First-principles data

Within BEEF-vdW, AuPd$_{8}$ (I4/mmm, no. 139) is found to have a density of electronic states g(E) within roughly 0.4 eV on either side of the Fermi level of 1.712 states/eV per atom.

CSi$_{4}$Sn (Imm2, no. 44) was studied in r2SCAN meta-GGA, where its density of electronic states g(E) within roughly 0.4 eV on either side of the Fermi level equals 0.125 states/eV per atom.

Au$_{2}$Ga$_{2}$Sr (Cmme, no. 67) was studied in DFT-LDA, where its density of electronic states g(E) within roughly 0.4 eV on either side of the Fermi level equals 0.436 states/eV per atom.

The Ar$_{i}$[0] defect in In$_{3}$Se$_{2}$ (R$\bar{3}$m, no. 166) (35-atom simulation cell) was studied in r2SCAN meta-GGA, where its density of electronic states g(E) within roughly 0.4 eV on either side of the Fermi level equals 0.225 states/eV per atom.